Simulation summary

| Formula | Space group | Case | Method | Remark | Result |
|---|---|---|---|---|---|
| cubic Y2O3 | Ia-3 | Cu on Y's site, charge +1, spin 1/2, on the Y site with 6 O at a mean 2.28 Å, about C1 symmetry, nucleus: O with 1 Cu at 1.90 Å and 3 Y at 2.29 to 2.41 Å, 3.09 Å from the atom with the most spin | HSE | - | ¹⁷O A_iso -2.31 MHz; A_dip(¹⁷O) (A∥ = A_iso + 2A_dip) -3.34 MHz; nuclear quadrupole coupling constant of ¹⁷O -7.02 MHz; EFG asymmetry parameter η 0.22; Voronoi spin population of the atom 0.018 electrons; p-projected spin magnetization within the atom's PAW sphere 0.017 electrons |
| CH₃CH₂CH₂CH₂(a) → CH₃CH₂CHCH₂(a) + H(a) on the Ir(100) facet | - | - | rev-vdW-DF2 | this method missed its lab check | E_TS − E_IS, with the adsorbed reactant as initial state 0.23 eV |
| aqueous silicon–hydrogen bond oxidation in the Si(SiH₃)(OH)₂–H cluster model of Si with ClO⁻ as the oxidant | - | stepwise oxidation mechanism, 3 additional explicit waters, etchant concentration 1 mol/L | LC-ωPBE-D3(BJ)/SMD//B3LYP-D4 | this method missed its lab check; the change with temperature is unreliable; only the oxidant's O transfer was searched, and its Cl transfer may be much faster | per-bond log10 TST rate (rate in s⁻¹) for 1 M etchant at T = 80 °C -2.0 |
| RuCp2 adsorbed on graphite(0001) | - | intact molecule, surface coverage 0.77 nm^-2 | r2SCAN+rVV10 | - | minimum nonbonded H(ads)···C(surf) distance 2.78 Å |
| an O vacancy with added 2 F near the interface of Al2O3 on In0.5Ga0.5As(110) | - | 0.3 Å into the amorphous Al2O3 from interface 1, the upper (110) face of In0.5Ga0.5As against Al2O3 | r²SCAN | one site in one model; includes a wider rearrangement of the stack; not checked against measurements | passivation reaction energy relative to F₂ molecules, with the Fermi level at In₀.₅Ga₀.₅As midgap (negative if exothermic) -8.18 eV; passivation reaction energy (negative if exothermic) from 2 HF, releasing H2 (Fermi level at mid-gap of In0.5Ga0.5As) -2.55 eV |
| C_Si defect near the polar-face SiO₂/4H-SiC interface | - | SiO₂/4H-SiC interface #2 (C-face, (0001̄)), 5.2 Å on the amorphous SiO₂ side, bonded to 4 O | HSE | one site in one model | total spin magnetization in charge state -2 0.00 μ_B; shortest bond length of the C atom, to O, charge state -2 1.296 Å; intrinsic atomic orbital (IAO) partial charge of C in charge state -2 0.20 e |
| HCOOH adsorbed on aminated monoclinic HfO₂ (001) with surface densities of 3.8 bridging NH₂ and 3.8 bridging OH per nm² | - | intact molecule, surface coverage 0.95 nm^-2 | r2SCAN+rVV10 | not checked against measurements; the surface is metastable, as it has a lower form; at best metastable, as a reacted form is lower in r2SCAN+rVV10 | adsorption energy (negative if bound) -1.01 eV |
| amorphous Ga-Zn oxide (Ga:Zn = 1:1) | - | O atom (bonded to 2 Ga and 1 Zn; 3.90 Å from the defect) at interstitial H (charge +1; as a hydroxyl; nearest metals Ga at 2.4 Å, Ga at 2.5 Å, Zn at 2.8 Å, Zn at 2.8 Å and Ga at 3.0 Å) | r²SCAN | such values missed their lab check; a learned potential made the glass | electric quadrupole coupling constant C_Q of the O-17 nucleus 4.09 MHz; EFG asymmetry parameter η 0.68 |
| aqueous oxidation of the Si-Sb bond of SiH2(OH)-SbH2 (a cluster model of antimony-doped silicon) by H2O2 with HF | - | 3 further explicit waters, etchant at 1 mol/L, its parts already together, a second alternative to the lowest path found, multistep oxidation | ωB97M-V/C-PCM//B3LYP-D4 | this method missed its lab check | activation free energy at 25 °C (largest rise from the reactants or any earlier minimum) 106.3 kJ/mol |
| a single S adatom on bare GaN(10-10) | - | - | rev-vdW-DF2 | not checked against measurements | adsorption energy relative to the free atom (negative = bound) -3.382 eV |
| m-ZrO₂ | - | V_O–Y_Zr, energetically preferred configuration in each charge state | HSE | not checked against measurements | change in charged-state formation energy at E_F = VBM, q = -1, hydrostatic ΔV/V = -1.5% 90 meV; change in charged-state formation energy at E_F = VBM, q = -1, hydrostatic ΔV/V = +1.5% -74 meV; ΔE_form (-2% biaxial strain, (001) plane, q = -1, E_F at VBM) 193 meV; ΔE_form (+2% biaxial strain, (001) plane, q = -1, E_F at VBM) -176 meV; formation energy relative to the unstrained crystal at -1% strain under [100] uniaxial stress, charge -1, Fermi energy at the valence band edge 52 meV; formation energy relative to the unstrained crystal at +1% strain under [100] uniaxial stress, charge -1, Fermi energy at the valence band edge -52 meV |
| the reaction Si2H6* → SiH3SiH2* + H* on Si-terminated Mo3Si(110) precovered with 3.0 CO per nm² | - | 1.35 nm² cell | rev-vdW-DF2 | the saddle has no imaginary mode on a rigid slab | Si-H separation at the saddle point for the dissociating bond 1.96 Å; net Bader charge of the adsorbate at the transition state -0.83 e; ΔZPE‡ (forward) -0.05 eV |
| a-Si₃N₄ (NH₂ areal density = 4.3 nm⁻², NH areal density = 4.3 nm⁻²) | - | etch step (*N)SiF3 + HF(g) + HF(g) → *NH + HF(g) + SiF4(g) (HF breaking the last Si-N back bond, with a second HF as the proton's relay; once the site has reacted with 2 HF), initial d(Si-F) = 1.57, 1.58, 1.59 Å and d(Si-N) = 1.68 Å at the reacting Si, 1.68 Å bond broken, cell area 1.16 nm² | r2SCAN+rVV10 | not checked against measurements; its edge-sharing tetrahedra may be unusually reactive; one patch of a glass that a learned potential made; one site of one small amorphous model; the reference surface relaxed to a lower form; the surface is metastable, as it has a lower form | overall reaction energy (isolated reactants to isolated products) -0.47 eV |
| otherwise H-passivated Ge(001)-2×1 surface | - | reaction In(CH3)3(g) → In(CH3)2* + CH3* (dissociative adsorption) at the two atoms of one dimer (bare Ge and bare Ge), lateral cell area of 2.56 nm² | RPBE//r2SCAN+rVV10 | not checked against measurements | reactant adsorption energy (negative if bound) 0.19 eV; product energy referenced to the separated reactants -1.45 eV |
| c-In₂O₃ | - | Hᵢ–C_O, charge 0, spin 1/2, about C1 symmetry, nucleus: C with 1 H at 1.10 Å and 4 In at 2.16 to 2.48 Å, part of the defect and with the most spin | HSE | this charge is never the stable one | carbon-13 contact hyperfine coupling 58.3 MHz; anisotropic ¹³C HFC A_aniso (A∥ = A_iso + 2A_aniso) 59.7 MHz; Voronoi spin population of the atom 0.651 electrons; atomic s spin population ρ_s (PAW sphere) 0.020 electrons; p-projected spin magnetization within the atom's PAW sphere 0.338 electrons |
| OH-terminated anatase TiO₂(001) (4.7 terminal OH nm⁻²) | - | C atom (in C7H20NSi, which has no bond to the surface; bonded to 3 H and Si; C-Si 1.87 Å) of reacted SiMe3(NEt2) (turned into C7H20NSi (with H from the slab, with no bond to the surface)), adsorbed at an areal density of 0.78/nm² | HSE06 ΔSCF on r2SCAN+rVV10 geometries | its lab check passed, but had no case like this; the real surface's full reconstruction is left out; other products may be lower | C 1s core-level binding energy (CLBE, from the surface's pre-adsorption vacuum level, aligned to one measured peak) 291.03 eV |